{"compound": "Li2RaGeSe4", "space_group": "I-42m, no. 121", "method": "PET-MAD-S 1.6 (machine-learned potential)", "volume [Å³ per atom]": 27.4}
{"compound": "alpha-N", "space_group": "Pa-3", "system": "at 4 GPa", "method": "HSE06+D3", "volume [Å³ per atom]": 15.2}
{"compound": "UAgSi", "space_group": "P63/mmc", "method": "PBEsol", "volume [Å³ per atom]": 18.0}
{"compound": "TiSi3O8", "space_group": "P2/m", "system": "+0.5% biaxial strain in the (001) plane", "method": "revTPSS", "volume [Å³ per atom]": 8.6}
{"compound": "TlAu2BiCl6", "space_group": "R-3", "method": "PBEsol", "remark": "doubtful: it relaxed to a cell whose proportions differ from the given one's by over 8%", "volume [Å³ per atom]": 30.3}
{"compound": "orthorhombic copper germanide", "method": "PBEsol", "volume [Å³ per atom]": 12.3}
{"compound": "LaAu2", "space_group": "Cmmm, no. 65", "method": "BEEF-vdW", "volume [Å³ per atom]": 25.2}
{"compound": "Ti6NbAl5", "space_group": "Cmmm, no. 65", "method": "SevenNet-l3i5 (machine-learned potential)", "remark": "doubtful: it relaxed to a cell whose proportions differ from the given one's by over 8%", "volume [Å³ per atom]": 16.6}
{"compound": "Ti5Co4Cu", "space_group": "P4/mmm, no. 123", "method": "PBEsol", "volume [Å³ per atom]": 12.9}
{"compound": "Sc4CSeS2", "space_group": "P-1, no. 2", "system": "(001)-plane biaxial strain: +1.2%", "method": "PET-OMat-S (machine-learned potential)", "volume [Å³ per atom]": 17.5}
{"compound": "MoNi5Si6", "space_group": "P4mm, no. 99", "method": "HSE12s+SOC", "volume [Å³ per atom]": 11.7}
{"compound": "CI3F", "space_group": "Pnma", "method": "rVV10", "volume [Å³ per atom]": 30.8}
{"compound": "Fe5GaGe2", "space_group": "I4/mmm, no. 139", "method": "PET-OMat-S (machine-learned potential)", "volume [Å³ per atom]": 11.7}
{"compound": "C7H6FN3O4S2", "space_group": "P1, no. 1", "system": "(001)-plane biaxial strain: +2.4%", "method": "r²SCAN+D3(BJ)", "volume [Å³ per atom]": 11.3}
{"compound": "V2WSi6", "space_group": "C222", "system": "-1% uniaxial strain along [001]", "method": "MACE-MPA-0 (machine-learned potential)", "volume [Å³ per atom]": 12.8}
{"compound": "Y2Co4Si3P", "space_group": "P4mm, no. 99", "system": "[110] axis strained uniaxially by -1%", "method": "r2SCAN", "volume [Å³ per atom]": 14.2}